First-principles data

Q: What does PW6B95-D3(BJ)//ωB97X-D3(BJ) give for the gas-phase ligand exchange ZrCl4 + Zn(C2H5)2 → Zr(C2H5)Cl3 + Zn(C2H5)Cl (remark: not checked against measurements; the saddle lies below the separated products)?
A: The activation enthalpy at 298 K (from separated reactants, singlet path) is -24.5 kJ/mol.

Task: estimate the LAK + Boltzmann transport with a constant mean free path result for BaAl2Ge2 (I4/mmm) (r2SCAN structure) (remark: not checked against measurements).
Answer: transverse orbital magnetoresistance Δρ/ρ (averaged over three axes, with field times mean free path at 100 T nm) 3.6 %, transverse orbital magnetoresistance Δρ/ρ (averaged over three axes, with field times mean free path at 1000 T nm) 92 %, longitudinal orbital magnetoresistance Δρ/ρ (averaged over three axes, with field times mean free path at 100 T nm) 0.74 % and longitudinal orbital magnetoresistance Δρ/ρ (averaged over three axes, with field times mean free path at 1000 T nm) 11 %

Task: estimate the r²SCAN result for substitutional Bi on the Hf site in HfZrO₄ (Cmmm, orthorhombic).
Answer: distance from the Bi atom to its nearest neighbour, O (charge +1) 2.10 Å and displacement of the Bi atom from the lattice site (charge +1) 0.00 Å

Q: What does r²SCAN give for a substitutional C dopant adjacent to interstitial F in diamond cubic Si (q = -1) (remark: such values missed their lab check; one k-point can split like atoms by about 0.3 eV; the frozen core may make Si's shifts 10 to 20% too large)?
A: The initial-state Si 2p binding-energy shift from the perfect crystal (one atom 3.8 Å from the defect's centre) is -0.46 eV, the initial-state Si 2p binding-energy shift from the perfect crystal (one atom 3.9 Å from the defect's centre) is -0.44 eV, the initial-state Si 2p binding-energy shift from the perfect crystal (one atom 4.3 Å from the defect's centre) is -0.31 eV and the initial-state Si 2p binding-energy shift from the perfect crystal (mean over 3 atoms 4.6 Å from the defect's centre) is -0.21 eV.